DFT results

Ca2Cd2P3 (C2/m)
functional: an optimally tuned hybrid (PBE-based)
tuned fraction of short-range exact exchange: 20.0 %
Wannier spread Ω of the orbital used for tuning: 3.58 Å²